{"compound": "reactant complex of the gas-phase ligand exchange PtH(MeCp)(CH3)2 + BH3 → PtH2(MeCp)(CH3) + BH2CH3", "system": "singlet", "method": "r2SCAN-D4//ωB97X-D3(BJ)", "remark": "not checked against measurements", "enthalpy at 298 K relative to the separated reactants [kJ/mol]": -56.8}
{"compound": "α-cristobalite SiO2(101) with 4.9 single silanols per nm²", "system": "band of the antisymmetric C-H stretch of CH3 bonded to Si (6 modes per cell) at the reacting site before the step O-SiMe3* + AlCl3 → O-AlCl2* + SiMe3Cl (earlier: SiMe3(NMe2) binds at O-H and loses NMe2 as HNMe2), 1.6 nm² cell", "method": "PBEsol", "remark": "not checked against measurements", "infrared intensity (per cell, field normal to the surface) [km/mol]": 7.8}
{"compound": "cubic hafnium monocarbide (HfC)", "space_group": "Fm-3m, cubic", "system": "vacancy-assisted Ir migration, on C's site, paired with a vacancy of C", "method": "RPBE on r2SCAN geometries", "remark": "not checked against measurements", "solute-vacancy binding energy (positive if they attract) [eV]": 0.36}
{"compound": "interstitial H near the Al2O3/Ge(001) interface", "system": "2.2 Å into the Ge from interface 2, the lower (001) face of Ge against Al2O3, bonded to 1 O at charge +1, bonded to 1 Ge at charge -1", "method": "HSE06", "remark": "one site in one model; a metastable level; this method missed its lab check", "transition level above valence band of Ge (0/-1) [eV]": 0.26, "transition level below conduction band of Ge (0/-1) [eV]": 0.41, "transition level above valence band of amorphous Al2O3 (0/-1) [eV]": 2.51, "transition level below conduction band of amorphous Al2O3 (0/-1) [eV]": 2.92}
{"compound": "single O atom inserted into amorphous Ni50Ta50", "system": "in one cell, at the highest saddle of the easiest endless path, with nearby atoms Ni 1.87, Ta 2.01, Ta 2.05, Ta 2.12 Å away, without zero-point energy", "method": "r2SCAN", "remark": "not checked against measurements; for H in metallic glasses such barriers are mostly above the measured ones; a learned potential made the glass", "activation energy of permeation (per atom, from triplet O2 gas) [eV]": -1.83}
{"compound": "cubic copper (Cu)", "space_group": "Fm-3m, cubic", "system": "vacancy-assisted Bi migration, on Cu's site, paired with a vacancy of Cu", "method": "PBEsol on r2SCAN geometries", "remark": "the same calculation in r2SCAN missed its lab check on differences between solutes", "activation energy of diffusion with equilibrium vacancies [eV]": 1.53, "activation energy of diffusion at a fixed vacancy concentration [eV]": 0.28}
{"compound": "α-aluminium oxide", "space_group": "R-3c, rhombohedral", "system": "Zr–Si complex (ZrAl–SiAl), charge -1, spin 1/2, about C1 symmetry, nucleus: Zr with 6 O at 2.10 to 2.23 Å, part of the defect and with the most spin", "method": "HSE06", "remark": "hardly checked against measurements for such a metal; this charge is never the stable one; much of the isotropic part may be the PAW potential's error; the isotropic part is numerically unsure by about 3 MHz; the orbital term is left out, and may be large; the isotropic part lacks core polarization", "principal ⁹¹Zr hyperfine value (smallest in size) [MHz]": 70.0, "principal ⁹¹Zr hyperfine value (middle in size) [MHz]": 120, "principal ⁹¹Zr hyperfine value (largest in size) [MHz]": 142}
{"compound": "Cl-covered ZrN(100) at a coverage of 4.8 Cl atoms/nm², starting from the clean surface", "system": "removal of one surface atom as ZrCl(g), 0.84 nm² cell", "method": "r2SCAN+rVV10", "remark": "not checked against measurements; an upper bound", "removal energy (at the easiest site found, with any ligands taken from the surface) [eV]": 8.25}
{"compound": "clean platinum (111) surface", "system": "ordered monolayer of the phosphonic acid C10H6F17O3P (R-PO(OH)2 → RPO3* + H2, R = 1H,1H,2H,2H-perfluorodecyl), 3.75 molecules per nm², 1 per cell", "method": "rev-vdW-DF2", "remark": "this kind of calculation missed its lab check; such changes were mostly too negative", "change in work function on coating [eV]": 0.59}
{"compound": "polar orthorhombic (Pca21) Hf0.5Zr0.5O2 with Ce on 12.5% of the cation sites", "system": "(111) film at 0% biaxial strain, one quasi-random Hf14Zr14Ce4O64 cell, uniform polarization reversal through the tetragonal structure", "method": "r2SCAN", "remark": "the same calculation in r2SCAN+rVV10 missed its lab check; real films switch at far lower fields", "intrinsic coercive field from the path's steepest slope (forward) [MV/cm]": 10.2, "intrinsic coercive field from the path's steepest slope (backward) [MV/cm]": 9.9}
{"compound": "Ge(110) covered by 1 ML H (one per top Ge atom)", "system": "etch step (*Ge)(*GeH)2GeH + F(g) → (*Ge)(*GeH)2Ge• + HF(g) (F• taking H), 1.36 nm² cell", "method": "r2SCAN+rVV10", "remark": "this method missed its lab check on barriers; a lower path may exist; no saddle was found; semilocal DFT tends to lower or remove radicals' barriers", "activation barrier (from the start of the path) [eV]": 0.00, "overall barrier (largest rise from any state to a later one, desorption included) [eV]": 0.21}
{"compound": "diamond cubic elemental silicon", "space_group": "Fd-3m, cubic", "system": "Si–B complex (Si(i)–B(Si)), net spin 1 μB at charge 0 and 0 μB at charge -1", "method": "r2SCAN", "remark": "one charge is never the lowest (negative U); such values missed their lab check", "relaxation energy (charge 0, from the geometry of charge -1) [eV]": 0.22, "Huang Rhys factor (charge 0, from the geometry of charge -1)": 10, "effective phonon energy (charge 0, along the 0/-1 configuration coordinate) [meV]": 22, "relaxation energy (charge -1, from the geometry of charge 0) [eV]": 0.18, "Huang Rhys factor (charge -1, from the geometry of charge 0)": 9.0, "effective phonon energy (charge -1, along the 0/-1 configuration coordinate) [meV]": 21}
{"compound": "monoclinic HfO2(010) between Mo(110) electrodes", "system": "Hf atom (bonded to 6 O at 2.08 to 2.38 Å; 3.9 Å from the defect's centre; 2.8 Å into the monoclinic HfO2(010) from the electrode's outer plane) at H on O's site (1.8 Å into the monoclinic HfO2(010) from the electrode's outer plane) in a stack", "method": "r2SCAN", "remark": "one small model of the interface; atoms move off their sites", "Bader charge of Hf (ground state) [e]": 2.51, "gain of electrons on the atom with a core hole (in the bands within about 1 eV of the Fermi level)": 0.47}
{"compound": "inward N diffusion step at the Ti5Si3(0001) surface terminated by Si and Ti", "system": "the most weakly bound atom of an adsorbed layer of 4.2 N atoms/nm² (2 per cell), with the others left on the surface, from its most stable site on the surface to that up to 2.15 Å deep", "method": "RPBE on rescaled rev-vdW-DF2 geometries", "remark": "not checked against measurements; metastable, as a structure with one of the layer's atoms under the surface lies lower; a whole plane shifted sideways, so it may depend on the slab's size; a lower route may have been missed; not the effective barrier, as the route passes a lower minimum that would trap the atom", "energy of the saddle point relative to the starting site (without zero-point energy) [eV]": 0.80}
{"compound": "Be solute at the Cu(111)∥bcc-Ta(110) CSL interface", "system": "most stable site, one solute atom per 0.78 nm², matched at 14:10 surface cells, rotated by 10.2°, Ta strained by 3.1% and -2.7%", "method": "r2SCAN", "remark": "an idealized interface, with no sites tried inside the Ta", "shortest Be-Cu distance from the solute [Å]": 2.26, "shortest Be-Ta distance from the solute [Å]": 2.55, "Voronoi volume of the Be solute [Å³]": 10.7}
{"compound": "monoclinic hafnium dioxide", "space_group": "P21/c, monoclinic", "system": "interstitial Ag atom (Ag(i)), charge +2, spin 1/2, about Ci symmetry, nucleus: Hf with 7 O at 2.03 to 2.25 Å and 1 Ag at 2.59 Å, 2.59 Å from the atom with the most spin, mean of 2 alike", "method": "HSE06", "net spin on the atom (in its Voronoi cell) [electrons]": -0.009, "net p spin on the atom (in its PAW sphere) [electrons]": -0.001, "net d spin on the atom (in its PAW sphere) [electrons]": -0.007}
{"compound": "ZrB2", "space_group": "P6/mmm", "system": "Sb migration by the interstitial mechanism", "method": "r2SCAN", "remark": "not checked against measurements; may not be converged with the cell's size", "solution energy at the highest saddle (against bulk Sb) [eV]": 16.06}
{"compound": "amorphous Ga-Zn-O with Ga:Zn = 5:1", "system": "Ga atom (bonded to 5 O; 3.89 Å from the defect) at an O vacancy with one H 3.9 Å away (charge -1; as H on metal; the missing O was bonded to 2 Ga and 2 Zn; the metals nearest to the vacant site are Ga at 1.4 Å, Ga at 1.7 Å, Ga at 2.1 Å, Ga at 3.0 Å and Ga at 3.6 Å)", "method": "LAK on r2SCAN geometries", "remark": "such values missed their lab check; a learned potential made the glass; metals trap two of the electrons", "quadrupole coupling C_Q of ⁷¹Ga [MHz]": 13.6}
{"compound": "HCOOH* → HCOO* + H* on Ru(0001) with 1.9 chd per nm²", "system": "1.59 nm² cell, chd: 1,3-cyclohexadiene", "method": "harmonic transition-state theory on r2SCAN+rVV10//rev-vdW-DF2", "remark": "the same calculation in rev-vdW-DF2 missed its lab check on clean surfaces' barriers", "log10 of the forward rate constant in s⁻¹ (200 °C)": 13.0, "log10 of the forward rate constant in s⁻¹ (300 °C)": 13.1, "log10 of the forward rate constant in s⁻¹ (400 °C)": 13.1, "log10 of the backward rate constant in s⁻¹ (300 °C, per site at unit coverages)": -0.5}
{"compound": "bare Co(0001) surface", "system": "surface Co atom (bonded to 9 Co, and to O of the adsorbate; 0.1 Å above the adsorbate-free surface's top heavy atom; one of 2 alike) beside intact adsorbed EtCOOH, coverage 1.19 per nm²", "method": "r2SCAN+rVV10", "shortest bond length Co-Co [Å]": 2.44, "longest bond length Co-Co [Å]": 2.54, "bond length Co-O (to the adsorbate) [Å]": 2.20}
{"compound": "the reaction Ti(C6H6)2* → Ti(cyclo[CCHCHCHCHCH])(C6H6)* + H* on Si/Ti-terminated C54-TiSi2(131) (axes a < b < c)", "method": "harmonic transition-state theory on RPBE//rev-vdW-DF2", "remark": "the barrier may be too low, as DFT didn't follow the whole path", "log10 of the forward rate constant in s⁻¹ (200 °C)": 1.1, "log10 of the forward rate constant in s⁻¹ (300 °C)": 2.9, "log10 of the forward rate constant in s⁻¹ (400 °C)": 4.1, "log10 of the backward rate constant in s⁻¹ (300 °C, per site at unit coverages)": -5.6, "log10 of the reaction probability per collision from the gas (300 °C)": -12.6}
{"compound": "SiHN(C(CH3)(NCH3))(CH3)* → Me-amd* + SiH* on the Co/Si-terminated CoSi2(110) surface", "system": "Me-amd: N,N'-dimethylacetamidinate", "method": "RPBE//rev-vdW-DF2", "remark": "not checked against measurements", "reaction energy (each species adsorbed separately) [eV]": -0.92}
{"compound": "vacancy-compensated La-doped Pca2₁ HfO2, La on 6.25% of cation sites and vacancies on 1.56% of O sites", "system": "(111) film at -1% biaxial strain, one quasi-random Hf30La2O63 cell, uniform polarization reversal with oxygen crossing the cation planes, through Pbcm", "method": "r2SCAN+rVV10", "remark": "this method missed its lab check; real films switch at far lower fields", "intrinsic coercive field from the path's steepest slope (forward) [MV/cm]": 17.1, "intrinsic coercive field from the path's steepest slope (backward) [MV/cm]": 16.8}
{"compound": "glassy La2Si2O7", "system": "reaction Si-O + CH3OH → Si-OCH3 + H-O of one molecule with one Si-O bond, at one 1.63 Å bond picked for a low transition state and for a low product, with the attacked Si bonded to 4 O, and the leaving O to 1 Si and 2 La at angles of 100° and 130° to the bond", "method": "r2SCAN+rVV10", "remark": "barely checked against measurements; a learned potential made the glass; other bonds change too; probably about 0.2 eV too low, to judge by coupled cluster on molecules; the search is unsure in glasses with a metal; the highest of 2 saddles; includes the molecule's move from another atom, where it may react more easily", "activation barrier (from the molecule's lowest state beside the bond) [eV]": 0.25}
{"compound": "bare wz-ZnO(10-10)", "system": "ligand transfer O* + PF5 → O-PF4* + F*, which hands F to a top Zn atom (originally bonded to 3 O), 1.34 nm² cell", "method": "HSE06-D3(BJ)//r2SCAN+rVV10", "remark": "not checked against measurements", "adsorption energy before reaction (negative if bound) [eV]": -1.99, "reaction energy (from the separated reactants to the product) [eV]": -1.83}
{"compound": "HfOF2 in the amorphous phase", "system": "ligand transfer F* + SiHCl(CH3)2 → Cl* + SiHF(CH3)2, which hands Cl to a top Hf atom (originally bonded to 6 F), 1.39 nm² cell", "method": "r2SCAN+rVV10", "remark": "one site of one small amorphous model", "length of the new Cl-Hf bond in the product [Å]": 2.30}
{"compound": "pristine TiN (100) facet", "system": "surface Ti atom (bonded to 5 N, and to N of the adsorbate; level with the adsorbate-free surface's top heavy atom; one of 3 alike) beside the adsorbed product of the step W(NtBu)2(NMe2)2 → W(NtBu)2(NMe2)* + NMe2*, coverage 0.86 per nm²", "method": "PBEsol ΔSCF on r2SCAN+rVV10 geometries", "remark": "its lab check passed, but had no case like this; the product may have lower forms", "core-level Ti 2p3/2 binding-energy shift (relative to the substrate's own line) [eV]": 0.17}
{"compound": "wurtzite-phase CdSe (P6_3mc) with an Cl concentration of 2.4×10²⁰ cm⁻³ (1.39% of the Se sites)", "system": "periodic array of neutral dopants, at the undoped r2SCAN+rVV10 lattice, no spin-orbit coupling", "method": "TASK on r2SCAN geometries", "remark": "the same calculation in HSE06 missed its lab check", "calculated change in the band gap (undoped host with as many electrons in jellium) [eV]": -0.020, "rise of the absorption edge (undoped host with as many electrons in jellium) [eV]": 0.759, "optical effective mass (undoped host with as many electrons in jellium) [m_e]": 0.274, "unscreened plasma energy (undoped host with as many electrons in jellium) [eV]": 1.11}
{"compound": "rock-salt magnesia", "system": "vacancy–Ga complex (VMg–GaMg), charge 0, spin 1/2, about Cs symmetry, nucleus: Ga with 6 O at 1.95 to 2.13 Å, part of the defect, 4.6 Å from the atom with the most spin", "method": "r2SCAN on HSE06 geometries", "remark": "HSE06, which gave the structure, may spread the hole too far; the isotropic part lacks core polarization; in a test radical the isotropic part was over 25% off the all-electron value", "isotropic ⁶⁹Ga hyperfine coupling a [MHz]": -3.20, "axial ⁶⁹Ga hyperfine coupling b (A∥ = a + 2b) [MHz]": 0.24}
{"compound": "amorphous InGaZnO4 (cooled at 3 K/ps)", "system": "O atom (of a hydroxyl; neighbours Ga at 1.89 Å (which has 4 O), Zn at 2.03 Å (4 O), Zn at 2.13 Å (5 O); H at 1.018 Å; 1.02 Å from the defect) at interstitial H (charge +1; as a hydroxyl; nearest metals Ga at 2.2 Å, Zn at 2.4 Å, Zn at 2.4 Å, Zn at 2.5 Å and In at 2.7 Å)", "method": "r2SCAN with a full core hole", "remark": "such values missed their lab check; a learned potential made the glass", "shift of the onset of the O K-edge absorption (relative to the same atom without the defect) [eV]": 1.66, "shift of the centroid of the O K-edge absorption (relative to the same atom without the defect) [eV]": 0.93}
{"compound": "layered hexagonal phase of GaN containing magnesium at 8.33% and hafnium at 8.33% of the cation sites, constrained to stay flat", "system": "clamped to the wurtzite phase's (0001) plane at +2% biaxial strain, one quasi-random Ga40Mg4Hf4N48 cell", "method": "PBEsol", "remark": "not checked against measurements", "energy relative to the wurtzite film [meV per formula unit]": 325.1}
{"compound": "interstitial H near the Al2O3/Si(001) interface", "system": "0.2 Å into the amorphous Al2O3 from interface 1, the upper (001) face of Si against Al2O3, bonded to 1 O at charge +1, bonded to 1 Si at charge -1", "method": "r2SCAN", "remark": "one site in one model; a metastable level in HSE06; includes a wider rearrangement of the stack; its rebonding leaves an atom further out short of a bond; not converged with the cell's size; its depth differs with its charge; the same calculation in HSE06 missed its lab check", "transition level above valence band of Si (+1/0) [eV]": 0.42}